DFT results

1. trigonal WMo₂N₃ in P-3m1, +3% (0001) biaxial strain: DFT (r2SCAN) DOS within ~0.4 eV of EF 0.448 states/eV per atom
2. tetragonal Ni₉Ga₃C in P4/mmm: DFT (PBE) (remark: doubtful: the average over energy may be far from the value at the Fermi level itself, and can even change the other way) DOS within ~0.4 eV of EF 0.694 states/eV per atom
3. orthorhombic CaMnSnO₄ in Imma, +2% [100] uniaxial strain: DFT (LDA) (remark: doubtful) DOS within ~0.4 eV of EF 0.157 states/eV per atom, spin polarization around the Fermi energy 57.87 %
4. monoclinic CoNi₇Ge₄Si₄ in Pm: DFT (LDA) DOS within ~0.4 eV of EF 0.314 states/eV per atom